With GGA-PBE, we obtain for ordered Sn0.5Ge0.25Si0.25 [No. 25] (uniaxially strained by -1.5% along [100]) an E(ε) − E(0) of 1.731 meV per atom and a uniaxial stress (+ tensile, − compressive) of -1.185 GPa.